Calculated properties

With r2SCAN, we obtain for K2Na (space group P4_2/mnm) a net spin moment of 0.00 μ_B/atom. Calculations on Hf10RuSb5 (space group I422) with r2SCAN yield a net spin moment of 0.00 μ_B/atom.